H3IPb2 (P-3m1) / PET-OMat-S (machine-learned potential) (remark: without LO-TO splitting) / ω_max(Γ): 727 1/cm
Mg2PbTe4Zn (Pm), keeping the Mg2HgZnTe4 lattice / DFT-r2SCAN / conduction-band effective mass: 0.24 mₑ
AlFeMnRu (F-43m) / MACE-MPA-0 (machine-learned potential) (remark: not the ground state) / mean atomic volume: 13 Å³/atom
zinc metagermanate (R-3) / DFT-r2SCAN / mass density: 6.144 g/cm^3 / mean nearest-neighbour distance: 1.870 Å / cell parameter a: 5.026 Å / lattice constant c: 27.58 Å / average Ge-site bond length (first coordination sphere): 1.869 Å
lead iodide, 2D sheet / WC / conduction-band effective mass: 0.25 mₑ
CGd2N2O2 (P-3m1), +0.75% (0001) biaxial strain / PET-OMat-S (machine-learned potential) / E_strain: 0.905 meV per atom / mean in-plane stress (negative in compression): 1.290 GPa
Sr5Se2S2Te (Immm) / PET-OMat-S (machine-learned potential) / min. optical phonon freq. at Γ (imag. as negative): 56.17 1/cm
ordered AlP0.2Sb0.8 (I-4), P = 4.5 GPa / DFT-HSE06 / theoretical band gap: 1.7 eV
GeInTe3 (R-3), -3% (0001) biaxial strain / r²SCAN+D3(BJ) / mean atomic volume: 30 Å³/atom
Co5Ru (Cmmm) / DFT-r2SCAN / mean density of states in a window of roughly ±0.2 eV centred on EF: 0.752 states/eV per atom / electron spin polarization in an energy window around EF: -47.35 % / maximum local spin moment: 1.900 μB
Cl5HSi2 (P21/c), uniaxial strain ∥ [001]: +3.6% / r²SCAN+D3(BJ) / hole effective mass mh* harmonically averaged over directions: 2.890 mₑ
Zr3Co3Zn2Hg (Amm2), -4.5% biaxial strain in the (001) plane / DFT-HSE06 / total magnetic moment per atom: 0.4 μB/atom
BiCa2O9ScSn2 (Cmmm) / MACE-MPA-0 (machine-learned potential) (remark: without LO-TO splitting) / ω_max(Γ): 793 1/cm
B2Ga2N3P (P3m1) / r²SCAN+rVV10 / mean atomic volume: 12 Å³/atom
Cd2CuGaTe4 (I-42m) / DFT (LDA) / theoretical smallest direct gap: 0.359 eV
C12H36Cl12O6S6Tc3 (P-1), P = 3 GPa / rVV10 (remark: doubtful) / conduction-band effective mass: 4.43 mₑ